Simulation summary

Calculations on CsO<sub>6</sub>Os<sub>2</sub> (space group Fd-3m) (-1.5% biaxial strain in the (001) plane) with DFT-r2SCAN yield a volumetric mass density of 7.792 g cm⁻³, a mean nearest-neighbour distance of 2.040 Å, a shortest Os nearest-neighbour distance of 1.900 Å, a longest Os–neighbour distance in the first coordination sphere of 1.913 Å and a strain along the (001) plane normal of 1.172 %. Calculations on FeLaTe<sub>3</sub> (space group Pm-3m) with DFT-PBE yield a formation energy per atom of -0.42 eV atom⁻¹.